Simulation summary

r2SCAN gives a (100) slab of Ir1 O6 Sr2 V1 (#87) an E$_{ad}$ (intact CH$_4$, r2SCAN) of -0.33 eV.
r2SCAN+rVV10 predicts that C4 Pa1 Th3 (#123) has a ρ$_{calc}$ of 10.94 g/cc, an E$_{compound}$ − E$_{competing}$ phases of 14 meV per atom, a cohesive energy of the solid of 7.55 eV/atom and a D(E$_F$) of 0.48 per eV per atom.
r2SCAN+rVV10 predicts that Ca1 O3 Pb2 (#62) has an incompressibility of 30 GPa.
r2SCAN gives S1 Si1 Te1 (#14) a r2SCAN electronic dielectric constant of 6.25.
r2SCAN+rVV10 gives MgGeAs2 (I-42d) a magnetization M of 0.00 μ_B/atom.
r2SCAN+rVV10 predicts that Li11 Rb1 S16 Sb3 Ta1 (#4) has a theoretical band gap of 2.43 eV.
r2SCAN gives ZrAl2Ge (I4/mmm) a magnetization M of 0.00 μ_B/atom.
HSE06+D3 predicts that a neutral sulfur monovacancy (V$_{\mathrm{S}}$) in S2 Sn1 Zn1 (#62) has a net moment change per monovacancy (ΔM$_{vac}$) of 0.00 μ_B.
r2SCAN gives a (110) slab of Ir4 Ti1 Zn3 (#229) (remark: on the TiIr2Zn side of (110), next to Ir and Ti) a r2SCAN dissociative adsorption energy of CH$_4$ (adjacent fragments) of -0.64 eV.
r2SCAN gives Hf2 Ir2 Rh5 Sb7 Ta4 (#1) a volume of 20.7 Å³ per atom.
r2SCAN gives N4 Sn1 Sr2 Ti1 (#82) a shear modulus G of 31 GPa and an E of 85 GPa.
r2SCAN+U, with faces that a learned potential relaxed and DFT didn't gives Mo5 O12 (#198) a 5 nm particle formation energy from slabs optimized with a machine learning potential rather than DFT of -1.852 eV/atom.
r2SCAN gives a (110) slab of Ga1 K1 Se2 (#140) a γ$_{surf}$ of 0.21 J/m².
HSE06 predicts that Ba2 Cd1 O6 Se1 (#225) has a volume of 13.6 Å³ per atom.
r2SCAN gives Co1 Fe6 Zn1 (#123) a shear modulus G of 62 GPa and an E of 166 GPa.
r2SCAN gives the (031) surface of IrPd8Au3Sn12 (P2/m) an E$_{vac}$ − E$_F$ of 4.40 eV.
r2SCAN+rVV10 predicts that F6 Ir1 Sr1 (#148) (remark: the magnetic order is undecided) has a magnetization M of 0.12 μ_B/atom.
r2SCAN+rVV10 predicts that a (001) slab of Ba2 Ca1 Cu2 Si2 (#71) has an E$_{vac}$ − E$_F$ of 1.98 eV.
r2SCAN+rVV10 predicts that Ag1 Nb3 S8 V1 (#160) (remark: the magnetic order is undecided) has a magnetization M of 0.15 μ_B/atom.
the study of doping limits (r2SCAN, against HSE06's band edges) predicts that Ba1 Lu2 Se4 (#62) has a p-type pinning energy relative to the VBM of -0.60 eV, an n-type doping limit below the conduction band minimum of -1.00 eV and a max(n-type doping limit below CBM, p-type doping limit above VBM) of -0.60 eV.
r2SCAN+rVV10 gives a (22$\bar{1}$) slab of Bi4 Li1 S7 (#1) a γ$_{surf}$ of 0.40 J/m².
r2SCAN gives B4 In1 Sb2 Sc3 (#164) a magnetization M of 0.00 μ_B/atom.
r2SCAN gives a (0001) slab of C2 N1 O1 Zr4 (#166) an E$_{vac}$ − E$_F$ of 4.15 eV.
HSE06 gives N2 O1 Zn2 Zr1 (#186) an enthalpy of formation of -1.19 eV/atom.